[RPBE//r2SCAN+rVV10] Re(0001) + 8.6 F nm⁻² (terrace), etch step *ReF3 + *F → ReF4(g) (the Re is an adatom, and takes F from the terrace), cell area 1.05 nm² (remark: not checked against measurements): activation energy = 0.39 eV, reverse activation barrier relative to the adsorbed products = 0.77 eV
[r2SCAN] Al [Fm-3m], free-standing 2.66 nm diameter [110] nanowire, 99 atoms per repeat, 300 K, current along the wire (remark: not checked against measurements; the k-mesh may miscount a channel): ballistic conductance Gb = 64.8 G₀, ballistic conductance per unit cross-sectional area = 0.902 ×10¹⁵ S/m², bulk-normalized ballistic conductance per area = 0.657, conductivity relative to bulk at the same constant relaxation time = 0.462
[r2SCAN with semicore states] low-density a-InGaZnO4 (ρ = 5.53 g/cm³), In atom (bonded to 5 O at 2.04 to 2.39 Å), pristine, quenched model 5 (remark: such values missed their lab check, which had only other elements; a learned potential made the glass): ¹¹⁵In quadrupolar coupling constant C_Q = 316 MHz
[r2SCAN] diamond cubic Si, interstitial K atom, net charge +1 e: K-Si bond length (4 nearest Si atoms) = 2.58 Å, longitudinal force constant ΦL(K–Si) for the 4 Si atoms nearest to K = 6.3 eV/Å², interatomic distance r between K and its 5th–10th closest Si atoms = 2.84 Å, K–Si stretching force constant for the 5th to 10th nearest Si atoms = 3.5 eV/Å²